Computed values

Crystal	Space group	Case	Theory	Distance from Ir to Ge (the 4 nearest Ge) [Å]	Stretching force constant between Ir and Ge (the 4 nearest Ge) [eV/Å²]
zinc-blende Ge0.5Si0.5	F-43m, no. 216	Ir(Si) defect, ordered cell, defect charge +1	r2SCAN	2.39	9.7